First-principles data

rutile TiO2, iron dopant on a titanium site, M_tot = 3 μ_B at q = +1, M_tot = 4 μ_B at q = 0 | DD-r2SCAN (remark: one charge is never the lowest (negative U); the spin is unsure; depends on the cell's size; from an extrapolated curve; such values missed their lab check) | energy released on relaxing charge state +1 from the equilibrium geometry of charge state 0 to its own 0.98 eV | dimensionless Huang–Rhys coupling constant S for the defect relaxing in charge state +1 from its charge 0 geometry 31
cubic Y2O3 (Ia-3), Sn on Y's site, on the Y site with 6 O neighbours at a mean 2.28 Å, net spin 0 μB at charge +1 and 1 μB at charge 0 | DD-r2SCAN (remark: one charge is never the lowest (negative U); such values missed their lab check) | energy released on relaxing charge state +1 from the equilibrium geometry of charge state 0 to its own 1.91 eV | dimensionless Huang–Rhys coupling constant S for the defect relaxing in charge state +1 from its charge 0 geometry 35 | effective phonon energy ħΩ in charge state +1, along the +1/0 configuration coordinate 52 meV | effective phonon energy ħΩ in charge state 0, along the +1/0 configuration coordinate 38 meV
beta-Ga2O3, vacancy-hafnium pair (V_Ga–Hf_Ga), at Ga sites with 4 O neighbors (average 1.84 Å) and 4 O neighbors (average 1.84 Å), spin moment 1 μB in the -1 charge state and 0 μB in the -2 charge state, with the -2 charge state in a metastable structure | r2SCAN (remark: it has rearranged away from the named sites; one charge is never the lowest (negative U); such values missed their lab check) | energy released on relaxing charge state -1 from the equilibrium geometry of charge state -2 to its own 0.70 eV | dimensionless Huang–Rhys coupling constant S for the defect relaxing in charge state -1 from its charge -2 geometry 17 | effective phonon energy ħΩ in charge state -1, along the -1/-2 configuration coordinate 30 meV | energy released on relaxing charge state -2 from the equilibrium geometry of charge state -1 to its own 1.20 eV | dimensionless Huang–Rhys coupling constant S for the defect relaxing in charge state -2 from its charge -1 geometry 29 | effective phonon energy ħΩ in charge state -2, along the -1/-2 configuration coordinate 36 meV
m-HfO2, tantalum-barium pair (Ta_Hf–Ba_Hf), M_tot = 1 μ_B at q = -2, M_tot = 2 μ_B at q = -3 | r2SCAN (remark: the spin is unsure; the pair isn't bound at some charges; one charge would lose its carrier to a band; from an extrapolated curve; such values missed their lab check) | energy released on relaxing charge state -3 from the equilibrium geometry of charge state -2 to its own 0.62 eV | dimensionless Huang–Rhys coupling constant S for the defect relaxing in charge state -3 from its charge -2 geometry 14
α-Al2O3, vacancy-carbon pair (V_O–C_Al), total spin moment of 1 μB in the -2 charge state and 0 μB in the -3 charge state, with a metastable structure in the -2 charge state | HSE06 (remark: it has rearranged away from the named sites; the same atoms are lower as another defect; one charge is never the lowest (negative U); such values missed their lab check) | energy released on relaxing charge state -3 from the equilibrium geometry of charge state -2 to its own 5.04 eV
HfZrO4 (#7), vacancy-yttrium pair (V_O–Y_Zr), O position, neighbour shell 1 Hf + 2 Zr averaging 2.11 Å, spin moment 1 μB at q = 0, 0 μB at q = -1, metastable at q = -1 | HISS (remark: the pair isn't bound at some charges; such values missed their lab check) | energy released on relaxing charge state 0 from the equilibrium geometry of charge state -1 to its own 0.99 eV | dimensionless Huang–Rhys coupling constant S for the defect relaxing in charge state 0 from its charge -1 geometry 25 | effective phonon energy ħΩ in charge state 0, along the 0/-1 configuration coordinate 32 meV | energy released on relaxing charge state -1 from the equilibrium geometry of charge state 0 to its own 0.93 eV | dimensionless Huang–Rhys coupling constant S for the defect relaxing in charge state -1 from its charge 0 geometry 24 | effective phonon energy ħΩ in charge state -1, along the 0/-1 configuration coordinate 31 meV
beta-Si3N4 (#176), oxygen-oxygen pair (O_i–O_N), nitrogen site having 3 silicon neighbours, mean distance 1.74 Å, excess of spin-up over spin-down worth 1 μB at charge -2 and 0 μB at charge -3 | r2SCAN (remark: one charge is never the lowest (negative U); such values missed their lab check) | energy released on relaxing charge state -2 from the equilibrium geometry of charge state -3 to its own 1.76 eV | energy released on relaxing charge state -3 from the equilibrium geometry of charge state -2 to its own 1.64 eV
ZnO, hydrogen-vacancy pair (H_i–V_Zn), M_tot = 2 μ_B at q = +1, M_tot = 1 μ_B at q = 0 | HISS (remark: such values missed their lab check) | energy released on relaxing charge state +1 from the equilibrium geometry of charge state 0 to its own 0.96 eV | dimensionless Huang–Rhys coupling constant S for the defect relaxing in charge state +1 from its charge 0 geometry 33 | effective phonon energy ħΩ in charge state +1, along the +1/0 configuration coordinate 25 meV | energy released on relaxing charge state 0 from the equilibrium geometry of charge state +1 to its own 1.12 eV | dimensionless Huang–Rhys coupling constant S for the defect relaxing in charge state 0 from its charge +1 geometry 35 | effective phonon energy ħΩ in charge state 0, along the +1/0 configuration coordinate 28 meV